Computed values

With PBEsol on HSE06 geometries, we obtain for a scandium dopant on a silicon site paired with the oxygen interstitial in 4H-carborundum (4H polytype, charge 0, spin 1/2, on the quasi-cubic site of Si, about Cs symmetry, nucleus: C with 3 Si at 1.82 to 1.84 Å and 1 Sc at 2.11 Å, 3.18 Å from the atom with the most spin) a ¹³C isotropic hyperfine parameter a_iso of 4.65 MHz, a dipolar part of the ¹³C hyperfine interaction, (A∥ − A_iso)/2 of 5.04 MHz and a Voronoi spin population of the atom of 0.047 electrons.
With r2SCAN, we obtain for V_Si near the interface of SiO₂ on strain-relaxed Si₀.₇₅Ge₀.₂₅(001) (7.9 Å from interface 1 on the Si₀.₇₅Ge₀.₂₅ side, at a site with 1 Ge and 3 Si nearest neighbours) (remark: one site in one model; one charge is only metastable; the same calculation in HSE06 missed its lab check) an E(+2/+1) − EV, with EV of Si₀.₇₅Ge₀.₂₅ of -0.44 eV and an E(+1/0) − EV, with EV of Si₀.₇₅Ge₀.₂₅ of -0.14 eV.
Calculations on the reaction O-H* + O-BH2* → (O)2BH* + H2 (later ligand exchange; following O-H* + BH3 → O-BH2* + H2; the grafted B is bonded to one O and one OH of the surface) on amorphous SiO2 with 4.1 OH per nm² (1.45 nm² cell) with r²SCAN+rVV10 (remark: one patch of a glass that a learned potential made) yield a ΔZPE of the activation barrier of -0.13 eV and a zero-point correction to the reaction energy to the separated products of -0.27 eV.
With r2SCAN, we obtain for Mg on Hf's site next to Ta on Hf's site in monoclinic HfO2 [P21/c] (charge -1, atom: O with 1 Ta at 1.99 Å, 1 Hf at 2.03 Å and 1 Mg at 2.04 Å, 2.0 Å from the defect) a net Bader charge on O in the ground state of -1.27 e and a shift in the QTAIM atomic charge of O from its value in the defect-free crystal of 0.02 e.
Calculations on GaN in the NaCl (B1) structure containing 25% zinc and 25% germanium on the metal sites (0 GPa, Ga₂₄Zn₁₂Ge₁₂N₄₈ quasirandom supercell, single configuration) with LDA (remark: the same calculation in r2SCAN+rVV10 missed its lab check) yield an energy referenced to the wurtzite polymorph of 745.1 meV per formula unit.
With r²SCAN+rVV10, we obtain for Mn_3/ML-MoSe₂ (ML = monolayer) (most favorable adsorption geometry found, cluster unreacted with the surface) (remark: this method missed its lab check; rests on an intact structure that is metastable against reacting with the surface) an Eb/n relative to isolated adatoms (positive = attractive) of 0.59 eV, an energy required to detach a single atom from the cluster onto the bare surface as an isolated adatom of 1.15 eV and an average energy per atom needed to remove all atoms of the cluster from the surface to vacuum as free atoms of 1.47 eV.
With r²SCAN+rVV10 with HSE06 band edges, we obtain for a sodium dopant on a bismuth site in rhombohedral dibismuth tritelluride (at the chemical-potential limit giving the lowest formation energy, Δμ(Na) = -1.89 eV, Δμ(Bi) = -0.67 eV (elemental references)) (remark: not checked against measurements) a formation energy at the VBM for charge state -2 of 1.25 eV and a defect formation enthalpy with the Fermi energy at midgap of 0.40 eV.
Calculations on the F-43m GaP host with selenium incorporated at 1.56% of the phosphorus lattice positions (3.9×10²⁰ cm⁻³) (without spin-orbit coupling, periodic arrangement of neutral dopant atoms, undoped bulk r2SCAN cell dimensions) with TASK on r²SCAN geometries (remark: the same calculation in HSE06 missed its lab check) yield a Drude effective mass of the dopant-free host with as many conduction electrons, modelled with rigid bands of 0.356 m0 and an unscreened free-carrier plasma energy from rigid filling of the undoped host's conduction bands to the same electron concentration of 1.22 eV.